First-principles data

Crystal & Symmetry & Functional & Formation energy referenced to the C2/m phases of La$_2$YIn$_3$S$_6$ and La$_2$YIn$_3$Se$_6$ [meV/atom] \\
\hline
In$_3$YLa$_2$Se$_4$S$_2$ & P$\bar{1}$, triclinic & SevenNet-l3i5 (machine-learned potential) & -4.403 \\